Computed values

According to PBEsol+U, RuFeSr2O6 (space group Fm-3m) has a DOS within ~0.4 eV of EF of 0.367 states/eV per atom, a DOS spin polarization near EF of 29.34 % and a largest local magnetic moment (spin contribution) of 3.993 Bohr magnetons.
According to MACE-MPA-0+D3(BJ) (machine-learned potential), AlScCu2O4 (space group R-3m) ((1,1) superlattice) has a V/N of 11.4 Å³ per atom.
According to DFT-LDA, BaSiGe (space group P2/c) (2 + 2 superlattice) (remark: doubtful: it includes the strain energy of another functional's geometry) has an E_f of -0.49 eV/atom.
According to r²SCAN, Ti4GaCuZn6 (space group P2/m) (1 + 1 superlattice) has a net magnetic moment μ of 0.46 μB per atom.
At the r²SCAN level, CdMnCs2Br6 (space group P-3m1) ((1,1) superlattice) (remark: doubtful) shows a reciprocal of the direction-averaged inverse hole effective mass of 1.702 m₀.
At the r²SCAN+rVV10 level, BaSrGaNbO6 (space group R-3m) (2 + 2 superlattice) (remark: doubtful) shows a conduction-band effective mass of 1.42 m₀.
At the GGA-PBEsol level, Ni6PtMn (space group P4/mmm) ((1,1) superlattice) shows a bulk elastic modulus of 213 GPa.
At the GGA-PBEsol level, rhombohedral potassium niobate (remark: doubtful: two programs disagree under PBEsol) shows a conduction-band effective mass of 0.65 m₀.
According to PET-OMat-S (machine-learned potential), AuCuNiSr (space group Pc) ((2,2) superlattice) has a bulk elastic modulus of 57 GPa.
At the GGA-PBEsol level, Rh3PuB2 (space group P6/mmm) shows an E_f of -0.66 eV/atom.
According to HSE, silver gallium selenide (AgGaSe2) (space group P-4m2) has a bulk elastic modulus of 55 GPa. Experiment gives AgGaSe2 (chalcopyrite, I-42d) a bulk modulus of 54.8 GPa.
According to WC, Pb2CaTe3 (space group Immm) has a computed energy gap of 1.10 eV.
At the GGA-PBEsol level, IrAgBa2S4 (space group C2/m) ((1,1) superlattice) shows an E_f of -1.06 eV/atom.
At the rSCAN level, AgAl (space group P-6m2) ((1,1) superlattice) shows a DOS within ~0.4 eV of EF of 0.235 states/eV per atom.
At the GGA-PBEsol level, Co4NbTi (space group Pmma) ((2,2) superlattice) shows a DOS within ~0.4 eV of EF of 1.434 states/eV per atom, a DOS spin polarization near EF of -10.56 % and a largest local magnetic moment (spin contribution) of 0.404 Bohr magnetons.
According to optB88-vdW, GaPd2Sr (space group Pmmn) has a computed energy gap of 0.00 eV.